Calculated properties

Calculations on a neutral missing vanadium atom (Va(V)) in H1 V2 (I4₁/amd) (24-atom simulation cell) with AM05 yield a mean density of states in a window of roughly ±0.4 eV centred on EF of 0.769 states/eV per atom.

With DFT (PBEsol), we obtain for alpha-CsCl (110) (Pm3̄m) (t_film = 11.5 Å) an EA of 0.96 eV.

With DFT (r2SCAN), we obtain for the (001) surface of CsSeO4 (I41/amd) (3.6 Å film) a surface energy per unit area of 0.14 J/m^2.

With WC, we obtain for HfSnGe2Si2N8 (P1) a theoretical largest gap near EF of 1.537 eV and a theoretical HOMO-LUMO gap of 1.537 eV.

With DFT (PBEsol), we obtain for C1 Nb2 Si4 Ta3 (Imm2) (remark: doubtful: the cell and its end members may not have kept one structure) a mixing enthalpy with respect to Immm Ta₃Nb₂C₅ and Immm Ta₃Nb₂Si₅ of 63.45 meV/atom.

With rev-vdW-DF2, we obtain for neutral Cu in an interstitial position (Cuᵢ) in Nb1 O5 V1 (Cc) (28-atom simulation cell) a cell spin magnetic moment of 0.999 Bohr magnetons and a largest local magnetic moment (spin contribution) of 0.611 Bohr magnetons.

Calculations on rhombohedral Al₄C₃ (112̄0) (t_film = 6.7 Å) with PET-MAD-S 1.6 (machine-learned potential) yield a surface energy per unit area of 1.95 J/m^2.

Calculations on Ga4SbAs2P (P-42m) with PET-OMat-S (machine-learned potential) yield an average volume per atom of 24.6 Å^3/atom.

With HSE06@PBE, we obtain for a neutral Zr interstitial in ZrGeO4 (P4/nbm) (24-atom cell) a theoretical largest gap near EF of 2.711 eV and a theoretical HOMO-LUMO gap of 1.486 eV.

With MACE-MPA-0 (machine-learned potential), we obtain for the (100) surface of Ag2HgSiTe4 (I-42m) (12.4 Å film) a surface energy per unit area of 0.33 J/m^2.

With DFT (PBEsol), we obtain for Nb3TiN4 (P-6m2) a mean density of states in a window of roughly ±0.4 eV centred on EF of 0.357 states/eV per atom.

With PBE+D3(BJ), we obtain for Bi2SSeTe (R3m) an elastic constant C33 of 45.14 GPa, an elastic constant C44 of 27.89 GPa and a polycrystalline Poisson's ratio ν (Hill average) of 0.243.

With DFT (PBE), we obtain for ordered Mg₀.₂₅Zn₀.₇₅O (112̄0) (P3m1) (t_film = 8.1 Å) an EA of 4.19 eV.

With DFT (PBE), we obtain for ordered Al₀.₃₇₅Ga₀.₆₂₅As (P1) a theoretical largest gap near EF of 0.702 eV and a theoretical HOMO-LUMO gap of 0.702 eV.

Calculations on the (0001) surface of β-Ge3N4 (P63/m) (6.2 Å film) with DFT (PBE) yield an EA of 5.12 eV.

With DFT (PBEsol), we obtain for ordered InP₀.₅Sb₀.₅ (112̄0) (R3m) (t_film = 4.4 Å) an ionization potential (IP) of 5.09 eV.